DFT results

SiSn (P3m1, no. 156), (0001) plane strained biaxially by -0.5% by HSE → theoretical band gap 0.84 eV
rutile iridium oxide, -1% uniaxial strain parallel to [110] by GGA-PBEsol → lowest zone-center optical phonon frequency (negative if imaginary) 173.8 1/cm